Simulation summary

DD-PBE0 on HSE06 geometries predicts that a Se<sub>O</sub> center in m-zirconia (charge state +3, total spin 1/2, O site with CN = 3 (avg. O–Zr 2.09 Å), point group ≈ C1) (remark: this charge is never the stable one) has a net spin on all the O atoms of 0.46 electrons, a net spin on all the Se atoms of 0.47 electrons and a net spin on all the Zr atoms of 0.07 electrons.